With r2SCAN meta-GGA, we obtain for ordered MnSb0.5As0.5 (space group P-6m2) an interband ε2 (0.5 eV) of 97, an interband ε2 (0.75 eV) of 63, an interband ε2 (1 eV) of 29, an interband ε2 (1.25 eV) of 20, an interband ε2 (1.5 eV) of 17 and an interband ε2 (2 eV) of 12.
With r2SCAN meta-GGA, we obtain for Ni2Pt9In (space group P4/mmm) a sizes of spin moments (with spin-orbit coupling, Ni) of 1.01 μB.
With r2SCAN meta-GGA, we obtain for the Sc-Ni-Al compound ScNiAl4 (space group Cmcm) (remark: metallic, and in good metals electrons carry most of the heat) a bulk over shear modulus of 1.66, a longitudinal sound speed of 7.27 km/s, a transverse sound speed of 4.20 km/s, a mean sound speed of 4.67 km/s, a Debye temperature of 551 K and a minimum lattice thermal conductivity of 1.4 W/(m K).
With HSE06 hybrid DFT, we obtain for PaOBr (space group C2/m) a calculated band gap of 1.1 eV.
With r2SCAN meta-GGA, we obtain for the Sc-Co-Bi compound Sc8Co2Bi (space group C2/m) a mean Bader charge (Sc) of 1.09 e, a mean Bader charge (Co) of -3.29 e and a mean Bader charge (Bi) of -2.16 e.
With r²SCAN+rVV10, we obtain for Sn4SbAsSe2 (space group P2/m) a states at Fermi level with spin-orbit coupling of 0.57 per eV per atom.
With r2SCAN meta-GGA, we obtain for the barium indium fluoride BaInF5 (space group P212121) a mean electron effective mass of 0.59 m_e.
Calculations on Ca2Mg3Zn (space group P63/mmc) with r2SCAN meta-GGA yield a volume of 26 Å³/atom.
Calculations on HfNb2C2 (space group Immm) with r2SCAN meta-GGA yield an elastic constant (C44) of 84.1 GPa, an elastic constant (C55) of 165 GPa and an elastic constant (C66) of 131 GPa.
Calculations on BaSb2Se4 (space group P21/c) with r²SCAN+rVV10 yield a bulk modulus of 31 GPa.
Calculations on the gallium molybdenum selenide GaMo4Se8 (space group Imm2) with r2SCAN meta-GGA yield a mean Bader charge (Ga) of 1.05 e, a mean Bader charge (Mo) of 1.05 e and a mean Bader charge (Se) of -0.66 e.
With r2SCAN meta-GGA, we obtain for the strontium ruthenium germanide SrRu4Ge6 (space group I-42m) a sunlight absorbed by an opaque piece of 53 %, a daylight through a 10 nm film of 26 %, a width of hyperbolic range of 0.00 eV and a mean interband ε2 from 800 to 2500 nm of 22.